First-principles data

| compound | symmetry | system | functional | remark | result |
|---|---|---|---|---|---|
| UCo₂Ge₂ | #139 | +0.8% biaxial strain in the (001) plane | OFR2 | doubtful: the run may have ended in a false, metastable or unconverged electronic or spin state | magnetization M 0.06 μ_B/atom |
| UNi₅ | #216 | +2% biaxial strain in the (001) plane | DFT-PBEsol | - | E(ε) − E(0) 8.410 meV per atom; mean in-plane stress σ_∥ (positive = tensile) 5.336 GPa |
| La₂YScO₆ | #14 | +1.6% biaxial strain in the (001) plane | MACE-MPA-0+D3(BJ) (machine-learned potential) | - | mean atomic volume 14.5 Å³ per atom |
| WCo₃Si₄ | #146 | - | BLYP | - | E_form -0.10 eV/atom |
| Zr4SnC2Se | P-6m2 | -1.5% biaxial strain in the (0001) plane | DFT-HSE06 | - | N(E) within ~0.2 eV of E_F 0.304 states/eV per atom; E(ε) − E(0) 7.189 meV per atom; mean in-plane stress σ_∥ (positive = tensile) -4.479 GPa |
| LaO₂ | #225 | - | HSEsol | - | N(E) within ~0.2 eV of E_F 1.545 states/eV per atom; average electron speed at the Fermi level 2.112 10⁵ m/s |
| Cu2GaAlSe4 | Aem2 | - | DFT-r2SCAN | - | ρ_calc 5.131 g cm⁻³; average distance from each atom to its closest neighbor 2.383 Å; length of lattice vector a 7.918 Å; cell parameter along the b axis 7.935 Å; c lattice constant 11.12 Å; mean bond length between the Ga site and its 4 nearest neighbours 2.448 Å |
| Hf₃SSe₃Te₂ | #8 | +0.8% biaxial strain in the (100) plane | r2SCAN+D3(BJ) | - | E(ε) − E(0) 0.610 meV per atom; mean in-plane stress σ_∥ (positive = tensile) 0.504 GPa |
| Sr₂Zn₃Ga₄Pb | #115 | +1.6% uniaxial strain along [110], other dimensions held | WC | - | N(E) within ~0.2 eV of E_F 0.339 states/eV per atom |
| ordered PbS₀.₄Se₀.₄Te₀.₂ | #12 | -2.25% uniaxial strain along [010], other dimensions held | DFT-HSE06 | - | calculated direct band gap 0.731 eV; E(ε) − E(0) 6.474 meV per atom; uniaxial stress (tension positive) -3.235 GPa |
| B2PSb | Pmc21 | - | CAM-B3LYP | - | calculated energy gap 3.86 eV |
| Ba4Zr3TiO12 | P4/mmm | at 2 GPa | DFT-PBEsol | - | mean atomic volume 14.0 Å³ per atom |